Simulation summary

PBEsol+DMFT predicts that trigonal Ru-Au compound RuAu [#164] has a largest lasting moment of a d shell in the paramagnet of 0.151 μB, a largest instantaneous moment of a d shell of 1.604 μB and a mass enhancement of the quasiparticles of 1.188. HSE06 gives monoclinic Hg2 Mg2 S3 Se1 [#6] a calculated band gap of 1.8 eV. LDA gives hexagonal Hf2 N2 Se1 [#194] (+1.5% (0001) biaxial strain) an energy relative to the unstrained cell of 7.351 meV/atom and a mean in-plane stress, positive in tension of 5.409 GPa. vdW-DF3-opt2 predicts that tetragonal magnesium cadmium zinc oxide Mg$_{2}$CdZnO$_{4}$ [#115] (under 2 GPa pressure) has a calculated band gap of 1.3 eV. r2SCAN+SOC gives Ga4PN3 [Pm-3m] a volume of 11 Å³ per atom. optB88-vdW gives trigonal titanium platinum sulfide TiPtS$_{4}$ [#164] a lowest optical phonon at the zone centre (negative if imaginary) of 36.14 cm⁻¹. r2SCAN predicts that chalcopyrite CuAlS$_{2}$ (+3% [001] uniaxial strain) has an energy relative to the unstrained cell of 3.485 meV/atom and a uniaxial stress, positive in tension of 2.100 GPa. r2SCAN gives monoclinic Cu-Ag-In compound Cu$_{3}$AgIn [#8] (under 5 GPa pressure) a volume of 14 Å³ per atom.